Calculated properties

We ran DFT (r2SCAN) on HgNa2O2 (I4/mmm, No. 139) (under biaxial strain of -4.5% in the (001) plane) and found that its energy relative to the unstrained cell is 23.84 meV/atom and its mean in-plane stress, positive in tension is -5.895 GPa.
We ran GLLB-SC on AlB2N3 (I-4m2) (-0.5% biaxial strain in the (100) plane) and found that its hole mass (harmonic mean over directions) is 0.739 m_e.